Calculated properties

formula	symmetry	theory	product of resistivity and electron mean free path along the least favourable axis [×10⁻¹⁶ Ω m²]
In6RhCa	P4/mmm, No. 123	r²SCAN	19.3